At the DFT (LDA) level, Y4AsPS3 (P-6m2) shows a θD^el of 322.8 K.
At the DFT-PBEsol level, a neutral Hf-on-Ti antisite in Hf3TiC4 (C2/m) (32-atom cell) shows a N(E) within ~0.4 eV of EF of 0.151 states/eV per atom.
At the DFT-PBEsol level, FeCoPt (P3m1) shows a lattice constant a of 2.650 Å, a length of lattice vector c of 6.206 Å, a ρ of 13.63 g/cm3, an average nearest-neighbor distance of 2.491 Å and a shortest interatomic distance of 2.412 Å.
At the DFT-PBEsol level, a neutral Y self-interstitial in Y2BiO2 (I4/mmm) (25-atom cell, chemical potentials of the pure elements) (remark: doubtful: it includes the strain energy of another functional's geometry) shows an E_f of 3.3 eV.